DFT results

| crystal | symmetry | case | method | calculated electronic band gap [eV] | experiment |
|---|---|---|---|---|---|
| (100) monoclinic Nb2S surface | C2/m | 6.8 Å film | r²SCAN | 0.00 | - |
| Tl2WCl4Br2 | C2/m | - | rev-vdW-DF2 | 0.00 | - |
| Na3H2I | Immm | (010) surface, 9.4 Å film | HSE06 | 4.58 | - |
| Ni8Ga2Sb | - | (001) film, about 11 Å thick (on the ordered crystal's own axes), with Co for the outermost Ni | HSE06 | 0.00 | - |
| AgCu2 | P-3m1 | (11-20) surface, 6.7 Å film | HSE06 | 0.00 | - |
| NaCl-type MgSe | - | - | HSE06 | 2.66 | MgSe (zinc blende, F-43m): band gap 4.05 eV (300 K) |
| orthorhombic In5Ir2Ba | Immm | - | HSE06 | 0.00 | - |
| Ca3Ag2F8 | P2/m | (001) surface, 9.6 Å film | vdW-DF3-opt1 | 2.51 | - |
| trigonal Al3InP2Sb2 | P3m1 | - | HISS+SOC | 1.03 | - |
| (10-10) trigonal Pt2RuSc3 surface | P-3m1 | 7.9 Å film | GAM | 0.00 | - |
| (110) L-Mg2NF surface | - | 7.4 Å film | HSEsol | 1.69 | - |
| (010) monoclinic CdAg2SiS3Se surface | Cm | 11.7 Å film | HSE06 | 2.32 | - |
| NaNiO2 | P21/c | - | HSE06 | 1.96 | - |
| monoclinic Ga2CuAgTe2Se2 | C2 | - | B3LYP | 1.25 | - |
| (110) tetragonal ZnNi2Mo surface | P4/mmm | 5.6 Å film | BEEF-vdW | 0.00 | - |
| hexagonal AuBaGe | P-6m2 | - | HSE06 | 0.00 | - |
| (100) tetragonal CdAg2GeS4 surface | I-42m | 11.2 Å film | GGA-PBEsol | 1.05 | bulk CdAg2GeS4 (orthorhombic, Pna2_1, Pna21): band gap 2.32 eV |
| (10-10) rhombohedral Al4NiLaGe2 surface | R-3m | 3.6 Å film | GGA-PBEsol | 0.00 | - |
| monoclinic Pb2CaBr6 | C2/m | two-dimensional crystal, 2 layers | HSE06 | 4.14 | - |
| MgZr2N3 | Pnma | - | HSE06 | 0.00 | - |
| Li4V4Os4SnPb3 | P-43m | - | HSE06 | 0.70 | - |
| baryte (BaSO4) | - | (001) facet, 10.7 Å film | PBEsol+D3(BJ) | 5.27 | - |
| rhombohedral TaAlTiNaO6 | R3 | - | GW (G0W0 from HSE06) | 2.54 | - |
| (10-11) rhombohedral In3Mg2 surface | R-3m | 11.5 Å film | r2SCAN+rVV10 | 0.00 | - |